Within DFT (r2SCAN), SrBa₂PbTe₄ in P2/m is found to have a volume of 40 Å³ per atom. A neutral Al vacancy (site 5 of 6) in Al6P2As3Sb in P3m1 (48-atom cell, from the pure elements) was studied in MS0 (remark: doubtful: it includes the strain energy of another functional's geometry), where its formation energy equals 3.9 eV. Within hybrid DFT (HSE06), the point defect V_Se× (next to 4 Zn) in CdZn₃S₂Se₂ in Pm (32-atom simulation cell, with respect to the elemental phases) is found to have a formation energy of 3.9 eV. Within PET-MAD-S 1.6 (machine-learned potential), Y₂Ga₆As₇N in Amm2 is found to have a highest zone-centre vibration of the computed cell of 586.1 cm⁻¹. A neutral Ru vacancy (next to 6 Ru, 6 Sc and 2 Ti) in Sc5TiRu6 in Cmmm (36-atom cell) was studied in HISS, where its density of states within about 0.4 eV of the Fermi level equals 0.449 states/eV per atom. Within DFT (PBEsol), the point defect V_Si× in Hf₆Si₂P in P31m (54-atom simulation cell, with respect to the elemental phases) is found to have a formation energy of 4.0 eV. Within DFT (r2SCAN), InGaAl₄P₂Sb₄ in Cm is found to have a computed band gap of 1.0 eV. SiGe₄C₃ in I4̄2m was studied in PET-OMAD-S+D3(BJ) (machine-learned potential), where its formation energy equals 0.5 eV per atom. Within DFT (r2SCAN), La₂CoAuC in P4/mmm is found to have a bulk modulus of 101 GPa. Within DFT (PBEsol), a (100)-oriented film of Rh₂AgSn₂ (roughly 11 angstroms thick, using the ordered phase's crystallographic axes, outermost rhodium atoms replaced by cobalt) is found to have a magnetic moment of 0.2 μB per atom. Within hybrid DFT (HSE06), the point defect Hᵢ× in ScRhIn₅ in P4/mmm (28-atom simulation cell, with respect to the elemental phases) (remark: doubtful: it includes the strain energy of another functional's geometry) is found to have a formation energy of 0.6 eV. The (110) surface of Rh₂CuAl in Fm3̄m (film thickness 10.4 Å) was studied in WC, where its computed band gap equals 0.0 eV. The (101̄0) surface of Rb₂NaP in P6₃/mmc (film thickness 13.7 Å) was studied in hybrid DFT (HSE06), where its electron affinity equals 2.2 eV. Within MS1, the point defect Si_S in 1T-NbS₂ (2.78% Si substitution) (remark: doubtful: the cells may differ in a second way, such as a distortion that only some of them made, so their differences needn't come from the stated change) is found to have a density of states within about 0.4 eV of the Fermi level of 0.438 states/eV per atom. The point defect Ga_Ni× (site 3 of 5) in CrNi₁₄Ga in P4/mmm (32-atom simulation cell, with respect to the elemental phases) was studied in PET-OMat-S (machine-learned potential), where its formation energy equals -1.0 eV. The point defect Ta_V in Ti₂V₂GeSi in P4mm (1 in every 8 substituted) was studied in DFT (PBEsol), where its substitution energy equals 0.4 eV. Within r2SCAN+rVV10, the (010) surface of AgNi₂GaF₈ in Cmmm (film thickness 10.1 Å) is found to have an ionization energy of 6.2 eV. Br substituting for O in rock-salt CaO in Fm-3m (1 in 16) was studied in DFT (PBEsol) (remark: doubtful: the moment doesn't fit the electron count, so bands are partly filled on this k-mesh), where its net spin moment of the cell equals 0.763 μB and its largest spin moment on one atom equals 0.022 μB. The (110) surface of SrAg₃Ga₂ in C2/m (film thickness 4.1 Å) was studied in DFT (PBEsol), where its work function equals 3.7 eV. The point defect V_Zr× in Hf₃ZrTiN₅ in R3m (40-atom simulation cell, with respect to the elemental phases) was studied in DFT (PBEsol), where its formation energy equals 2.8 eV. The (0001) surface of CsMo₃S₃ in P6₃/m (film thickness 4.4 Å) was studied in DFT (r2SCAN), where its electron affinity equals 3.9 eV. Co substituting for Pd in PdAu3 in P63/mmc (1 in 6) was studied in DFT (r2SCAN), where its net spin moment of the cell equals 2.127 μB and its largest spin moment on one atom equals 2.090 μB. hexagonal VSi₂ was studied in SCAN, where its density of states within about 0.4 eV of the Fermi level equals 0.444 states/eV per atom. V substituting for Mg in MgMoN2 in P63/mmc (1 in 8) was studied in GAM, where its net spin moment of the cell equals 2.999 μB and its largest spin moment on one atom equals 2.378 μB.